When InGa7Se7S (P3m1) is calculated with PBEsol+D3(BJ), the calculated band gap is 0.87 eV.
When SrMg2Pd (Cmcm) is calculated with LAK (remark: doubtful: the k-mesh, or the interpolation on it, may be too coarse), the density of states N(E) averaged over approximately EF ± 0.2 eV is 0.594 states/eV per atom.
When AgC2N3 (Pnma, orthorhombic) (+3% isotropic strain within the (001) plane) is calculated with SCAN, the calculated minimum direct band gap is 4.124 eV.
We ran hybrid DFT (HSE06) on BaPbGe2O6 (Fm-3m, cubic) and found that its calculated minimum direct band gap is 1.392 eV.
When ZnSiP2 (Pna21) (-0.75% uniaxial strain along [100]) is calculated with hybrid DFT (HSE06), the longest center-to-vertex distance in the Si coordination polyhedron is 2.263 Å and the ⟨ε⊥⟩ is 0.165 %.
When Zr2Ti2S7Se (Cm, monoclinic) is calculated with MACE-MPA-0 (machine-learned potential), the bulk modulus is 44 GPa.
When cadmium magnesium zinc oxide (CdMgZn3O5) (P1, triclinic) (under uniaxial strain of +2.4% in the [010] direction) is calculated with DFT (PBEsol), the calculated band gap is 0.74 eV.
When cesium gold rhodium chloride (Cs2AuRhCl6) (Fm-3m, cubic) is calculated with PET-OMat-S (machine-learned potential), the V/N is 27.2 Å³ per atom.
When Cr2Ga2SeS5 (Cm) (no spin) is calculated with hybrid DFT (HSE06) (remark: doubtful: it includes the strain energy of another functional's geometry), the total energy with respect to the ferromagnetically initialized calculation is 3071 meV per Cr atom.
We ran vdW-DF-C09 on Ti5Zr intermetallic (Amm2, orthorhombic) and found that its calculated band gap is 0.00 eV.
We ran DFT (r2SCAN) on Mn2CuIn3 intermetallic (P4/mmm, tetragonal) and found that its V/N is 17.9 Å³ per atom.
We ran MACE-MPA-0 (machine-learned potential) on scandium aluminum oxide (Sc9Al3O2) (P-3m1, trigonal) and found that its G_VRH is 49.13 GPa, its E_VRH is 121.1 GPa, its elastic tensor component C11 is 150.8 GPa, its elastic tensor component C12 is 41.45 GPa, its elastic tensor component C13 is 33.50 GPa and its elastic tensor component C33 is 160.9 GPa.
We ran DFT (r2SCAN) on Pb2CdSnS4 (I4/mmm) and found that its V/N is 24.7 Å³ per atom.
When ZrSn3SSe7 (P3m1, trigonal) is calculated with rVV10, the bulk modulus is 35 GPa.
We ran hybrid DFT (HSE06) on MgPb4SSe4 (I4/m) and found that its CBM effective mass is 0.21 mₑ.
We ran DFT (r2SCAN) on Co3Zn4 intermetallic (R-3m, rhombohedral) and found that its magnetization M is 0.73 Bohr magnetons per atom.